low-density a-InGaZnO₄ (ρ = 4.75 g/cm³), In atom (neighbours O at 2.05, 2.07, 2.10, 2.18 and 2.28 Å; nearest metal Zn at 3.00 Å; 3.04 Å from the defect) at interstitial H (charge 0; as H on metal; nearest metals Zn at 1.7 Å, In at 2.6 Å, In at 2.8 Å, In at 3.0 Å and Ga at 3.2 Å) | HSE06 on r²SCAN geometries (remark: a learned potential made the glass; the structure isn't a minimum in HSE06; this method's Ga and In couplings were 30 to 70% too small in two measured radicals; the isotropic part lacks core polarization; this form is never the stable one in HSE06) | Fermi contact term for ¹¹⁵In -25.3 MHz | weakest principal hyperfine coupling to the indium-115 nucleus -24.4 MHz | principal value of A(¹¹⁵In) with the second-largest magnitude -24.9 MHz | ¹¹⁵In hyperfine coupling tensor principal component (largest in magnitude) -26.5 MHz